Compound	Symmetry	System	Method	Formation energy from the elements [eV per atom]	experiment
NbGa2Al	I4/mmm	-	r2SCAN meta-GGA	-0.37	-
delafossite CuScO2	R-3m	-	r2SCAN meta-GGA	-2.60	-
manganese silicon nitride	Pna21	-	HSE06 hybrid DFT	-1.00	-
InNbO3	R3m	-	r2SCAN+rVV10	-2.22	-
Ba2P	P63/mmc	-	r2SCAN+rVV10	-0.92	-
boron nitride	P63mc	-	r2SCAN+D4	-1.36	BN (hexagonal, P63/mmc): formation enthalpy -252.3 kJ/mol (300 K)
Ca2CoSi	R3m	-	r2SCAN meta-GGA	-0.27	-
BeAlGe2AsTe	P3m1	-	r2SCAN+rVV10	-0.28	-
Sr3Cu3Mn2O4S3	P2	-	r2SCAN+U	-1.78	-
SrB2O3F2	P21	-	r2SCAN meta-GGA	-3.19	-
Cu2BeSiSeS3	Pc	-	HSE06 hybrid DFT	-0.70	-
Cs2SrPbF6	Cmcm	spin-restricted	HSE06 hybrid DFT	-3.01	-
CuNi40IrTe32	Pm	-	r2SCAN meta-GGA	-0.16	-
In2SbAs	I-42d	-	r2SCAN+rVV10	-0.27	-
NdSm2Ta3O12	C2/c	-	r2SCAN meta-GGA	-3.52	-
K4Ge3Si16B4	P-43n	-	r2SCAN meta-GGA	-0.07	-